Formula, Case, Method, Remark, Result
"Tl interstitial in hydrogenated amorphous silicon nitride (a-SiN:H, 20 at.% H)", "charge +3, mean over cells' lowest sites", r²SCAN, this method missed its lab check; the glass is a bond-switching model; the guest binds to a flaw of the glass in some cells, shortest Tl–X distance (X = any atom) 2.72 angstrom
wet-etch step in which aqueous HF2⁻ cleaves the Si-Si dimer bond of SiH-Si on the H-capped nine-atom Si(100) cage representing silicon, "3 further explicit waters, etchant at 1 mol/L, associative path", r²SCAN-D4/SMD//B3LYP-D4, "this method missed its lab check; no saddle was found, so a constrained structure stands in for it", "ΔG_TS2 (Si-Si breaking, T = 25 °C, relative to the free reactants) 76.4 kJ mol⁻¹"
aqueous-phase scission of the Si-O linkage by H3PO4 in the Si(CH3)(OH)2-OSiH3 cluster representing a low-κ SiCOH dielectric, "3 further explicit waters, etchant at 1 mol/L, an alternative to the lowest path found, associative path", ωB97M-V/SMD//B3LYP-D4, this method missed its lab check; a structure keeps a stray imaginary mode, maximum Gibbs energy rise from the reactants or any minimum to a later transition state at 25 °C 90.0 kJ mol⁻¹
"Mo (110), bare", "reaction SiH3(NiPr2) → SiH2(NiPr2)* + H* (SiH3(NiPr2) = (diisopropylamino)silane) at a full inhibitor layer of aniline (bound by aniline → C6H6N* + ½ H2; 2.6 per nm²), less one molecule per cell,, 1.54 nm² cell", rev-vdW-DF2//r²SCAN+rVV10, "not checked against measurements; from a constrained structure, not a true saddle; the true top may be higher", "transition-state level, with the zero of energy at the separated reactants -2.97 eV; activation energy from the adsorbed state 0.18 eV"